Computed values

| crystal | symmetry | system | theory | remark | solute–vacancy binding enthalpy at 0 K (positive when the pair is bound) [eV] |
|---|---|---|---|---|---|
| TiB2 | P6/mmm | Be migration by the vacancy mechanism, on Ti's site, paired with a vacancy of Ti | PBEsol on r²SCAN geometries | not checked against measurements; may not be converged with the cell's size | -0.06 |
| dimolybdenum carbide | Pbcn, no. 60 | Pt diffusion via vacancies, replacing molybdenum, paired with a molybdenum vacancy, with a < c < b | RPBE on r²SCAN geometries | not checked against measurements | 0.47 |
| tantalum disilicide | P6222, no. 180 | Ga diffusion via vacancies, substitutional on the Si site, paired with V_Si | r2SCAN meta-GGA | not checked against measurements | 0.00 |
| divanadium nitride | P-31m, no. 162 | Hf diffusion via vacancies, on the V sublattice, in a pair with one V vacancy | r2SCAN meta-GGA | not checked against measurements | 0.24 |
| rhodium aluminide | Pm-3m, no. 221 | Mn diffusion via vacancies, substitutional on the Al site, paired with V_Al | PBEsol on r²SCAN geometries | not checked against measurements | -0.07 |
| vanadium nitride | P-6m2, no. 187 | Na diffusion via vacancies, on the V sublattice, in a pair with one V vacancy | RPBE on r²SCAN geometries | not checked against measurements; a structure wasn't relaxed in its final electronic state | 0.53 |
| OsAl | Pm-3m, no. 221 | Zr diffusion via vacancies, substitutional on the Al site, paired with V_Al | RPBE on r²SCAN geometries | not checked against measurements; in the lowest pair an atom of Os has filled the Al vacancy and left its own site empty | 0.24 |
| Ti2AlC | P63/mmc | Zn migration by the vacancy mechanism, on Al's site, paired with a vacancy of Al | PBEsol on r²SCAN geometries | not checked against measurements | 0.08 |
| RuTi | Pm-3m, no. 221 | Mn diffusion via vacancies, substitutional on the Ru site, paired with V_Ru | optB86b-vdW on r²SCAN geometries | not checked against measurements | -0.03 |
| ZrN | Fm-3m | Rh migration by the vacancy mechanism, on N's site, paired with a vacancy of N | PBEsol on r²SCAN geometries | not checked against measurements | 0.03 |
| Ni2Si | Pnma | In migration by the vacancy mechanism, on Ni's site, paired with a vacancy of Ni, axes b < a < c | RPBE on r²SCAN geometries | not checked against measurements | 0.38 |
| MoP | P-6m2 | Ir migration by the vacancy mechanism, on Mo's site, paired with a vacancy of Mo | optB86b-vdW on r²SCAN geometries | not checked against measurements; a structure wasn't relaxed in its final electronic state | 0.30 |
| NbSi2 | P6222 | Ti migration by the vacancy mechanism, on Nb's site, paired with a vacancy of Nb | optB86b-vdW on r²SCAN geometries | not checked against measurements | 0.03 |
| iridium monosilicide | Pnma, no. 62 | Cu diffusion via vacancies, Ir sublattice, paired with V_Ir, lattice parameters b < a < c | r2SCAN meta-GGA | not checked against measurements | 0.06 |
| niobium nitride | P-6m2, no. 187 | La diffusion via vacancies, substitutional on the Nb site, paired with V_Nb | optB86b-vdW on r²SCAN geometries | not checked against measurements | 1.56 |
| zirconium carbide | Fm-3m, no. 225 | Pt diffusion via vacancies, substitutional on the C site, paired with V_C | PBEsol on r²SCAN geometries | not checked against measurements | 0.26 |